First-principles data

[r2SCAN-D4//ωB97X-D3(BJ)] gas-phase dissociative ionization e⁻ + SiEt(NMe2)3 → Si(NMe2)3⁺ + C2H5 + 2 e⁻ (remark: not checked against measurements): thermochemical threshold energy at 0 K = 8.35 eV
[ωB97M-V//ωB97X-D3(BJ)] gas-phase dissociative electron attachment e⁻ + MoCpF2 → MoF2⁻ + Cp (remark: not checked against measurements; a ground state's spin is unsure): thermochemical threshold energy at 0 K = 2.28 eV
[ωB97M-V//ωB97X-D3(BJ)] gas-phase dissociative electron attachment e⁻ + Ta(NEt)F3 → TaF3⁻ + NEt (remark: not checked against measurements): thermochemical threshold energy at 0 K = 4.93 eV
[PBE0-D3(BJ)//ωB97X-D3(BJ)] gas-phase ion-pair formation e⁻ + Cu(OEt) → Cu⁻ + OEt⁺ (rearranged) + e⁻ (remark: not checked against measurements): thermochemical threshold energy at 0 K = 7.57 eV
[PBE0-D3(BJ)//ωB97X-D3(BJ)] reaction CaCl₂(g) + e⁻ → CaCl(g) + Cl⁻(g) (remark: not checked against measurements): thermochemical threshold energy at 0 K = 1.33 eV
[CCSD(T)//ωB97X-D3(BJ)] gas-phase dissociative electron attachment e⁻ + SiEt(NMe2) → Si(NMe2) + C2H5⁻ (remark: not checked against measurements): thermochemical threshold energy at 0 K = 3.11 eV
[PBE0-D3(BJ)//ωB97X-D3(BJ)] gas-phase dissociative ionization e⁻ + Si(nBu)Cl3 → SiCl3 + nBu⁺ (rearranged) + 2 e⁻ (remark: not checked against measurements): thermochemical threshold energy at 0 K = 10.78 eV
[r2SCAN-D4//ωB97X-D3(BJ)] the gas-phase dissociative ionization e⁻ + SiCl2(C2H4) → SiCl2⁺ + C2H4 + 2 e⁻ (remark: not checked against measurements): thermochemical threshold energy at 0 K = 10.50 eV
[PBE0-D3(BJ)//ωB97X-D3(BJ)] the gas-phase dissociative electron attachment e⁻ + TaH2F → TaH2 + F⁻ (remark: not checked against measurements; a ground state's spin is unsure): thermochemical threshold energy at 0 K = 3.51 eV
[r2SCAN-D4//ωB97X-D3(BJ)] the gas-phase dissociative ionization e⁻ + MoO2(NH2)2 → MoO(NH2)2 + O⁺ + 2 e⁻ (remark: not checked against measurements; a ground state's spin is unsure): thermochemical threshold energy at 0 K = 20.81 eV
[PBE0-D3(BJ)//ωB97X-D3(BJ)] gas-phase dissociative electron attachment e⁻ + iPrCp → C8H10⁻ (SMILES CC(C)C1=CC=C[C]1) + H, parent molecule: isopropylcyclopentadienyl radical (remark: not checked against measurements): thermochemical threshold energy at 0 K = 3.09 eV
[PBE0-D3(BJ)//ωB97X-D3(BJ)] dissociative electron attachment to gas-phase PtCl₂(CO)₂ yielding PtCl(CO)₂⁻ + Cl (remark: not checked against measurements): thermochemical threshold energy at 0 K = 0.27 eV
[B2GP-PLYP-D3(BJ)//ωB97X-D3(BJ)] reaction NOI(g) + e⁻ → NO(g) + I⁻(g) (remark: not checked against measurements): thermochemical threshold energy at 0 K = -2.36 eV
[PBE0-D3(BJ)//ωB97X-D3(BJ)] the gas-phase dissociative ionization e⁻ + CH2FCH2F → CH2FCH2⁺ (rearranged) + F + 2 e⁻, parent molecule: 1,2-difluoroethane: thermochemical threshold energy at 0 K = 12.37 eV
[B2GP-PLYP-D3(BJ)//ωB97X-D3(BJ)] dissociative electron attachment to gas-phase HfHF₂ yielding HfHF⁻ + F (remark: not checked against measurements): thermochemical threshold energy at 0 K = 6.42 eV
[r2SCAN-D4//ωB97X-D3(BJ)] gas-phase dissociative electron attachment e⁻ + Mo(NtBu)(OH) → Mo(NtBu) + OH⁻ (remark: not checked against measurements; a ground state's spin is unsure): thermochemical threshold energy at 0 K = 3.79 eV
[B2GP-PLYP-D3(BJ)//ωB97X-D3(BJ)] the gas-phase dissociative electron attachment e⁻ + CuCl(C2Me2) → Cu(C2Me2) + Cl⁻, C2Me2: 2-butyne (remark: not checked against measurements): thermochemical threshold energy at 0 K = 1.58 eV
[PBE0-D3(BJ)//ωB97X-D3(BJ)] gas-phase dissociative electron attachment e⁻ + NEtMe → C2H5⁻ + NMe, parent molecule: ethylmethylaminyl radical (remark: not checked against measurements): thermochemical threshold energy at 0 K = 3.43 eV
[r2SCAN-D4//ωB97X-D3(BJ)] gas-phase ion-pair dissociation e⁻ + TiFCl → TiCl⁺ + F⁻ + e⁻ (remark: not checked against measurements): thermochemical threshold energy at 0 K = 10.29 eV
[r2SCAN-D4//ωB97X-D3(BJ)] reaction IrOBr(g) + e⁻ → IrO(g) + Br⁻(g) (remark: not checked against measurements; a ground state's spin is unsure): thermochemical threshold energy at 0 K = 0.44 eV
[PBE0-D3(BJ)//ωB97X-D3(BJ)] electron-attachment-induced OH loss from gas-phase IrF₂(OH) giving IrF₂⁻ (remark: not checked against measurements): thermochemical threshold energy at 0 K = 0.04 eV
[PBE0-D3(BJ)//ωB97X-D3(BJ)] gas-phase reaction e + BClI₂ → BClI + I⁺ + 2e (remark: not checked against measurements): thermochemical threshold energy at 0 K = 13.73 eV
[r2SCAN-D4//ωB97X-D3(BJ)] the gas-phase ion-pair formation e⁻ + CH3CF=CH2 → CH2CFCH2⁺ + H⁻ + e⁻, parent molecule: 2-fluoropropene (remark: not checked against measurements): thermochemical threshold energy at 0 K = 11.55 eV
[ωB97M-V//ωB97X-D3(BJ)] gas-phase reaction e + SiOClBr → SiClBr + O⁺ + 2e (remark: not checked against measurements): thermochemical threshold energy at 0 K = 19.14 eV
[r2SCAN-D4//ωB97X-D3(BJ)] gas-phase dissociative electron attachment e⁻ + SnMe2(OH) → SnMe2⁻ + OH (remark: not checked against measurements): thermochemical threshold energy at 0 K = 2.04 eV
[PBE0-D3(BJ)//ωB97X-D3(BJ)] dissociative attachment (e + Ru(NH₂) → NH₂⁻ + Ru, gas phase) (remark: not checked against measurements; an atom's spin-orbit lowering may be too small): thermochemical threshold energy at 0 K = 2.08 eV
[CCSD(T)//ωB97X-D3(BJ)] gas-phase dissociative ionization e⁻ + SiH2(NHtBu) → SiH2 + NHtBu⁺ (rearranged) + 2 e⁻ (remark: not checked against measurements): thermochemical threshold energy at 0 K = 8.24 eV
[ωB97M-V//ωB97X-D3(BJ)] the gas-phase dissociative electron attachment e⁻ + Mo(tBu)F5 → MoF5 + tBu⁻ (remark: not checked against measurements): thermochemical threshold energy at 0 K = 1.02 eV
[CCSD(T)//ωB97X-D3(BJ)] dissociative electron attachment to gas-phase RuH₄ yielding RuH₃⁻ + H (remark: not checked against measurements; a ground state's spin is unsure): thermochemical threshold energy at 0 K = 1.89 eV
[B2GP-PLYP-D3(BJ)//ωB97X-D3(BJ)] gas-phase dissociative ionization e⁻ + MeCN → CN + CH3⁺ + 2 e⁻, parent molecule: acetonitrile (remark: this method's mean absolute error is over its lab check's limit): thermochemical threshold energy at 0 K = 15.16 eV
[ωB97M-V//ωB97X-D3(BJ)] the gas-phase ion-pair formation e⁻ + RuCpEt(CO) → RuCp(CO)⁺ + C2H5⁻ + e⁻ (remark: not checked against measurements): thermochemical threshold energy at 0 K = 9.59 eV
[ωB97M-V//ωB97X-D3(BJ)] gas-phase reaction e + MoOCl₃ → MoCl₃ + O⁺ + 2e (remark: not checked against measurements): thermochemical threshold energy at 0 K = 19.59 eV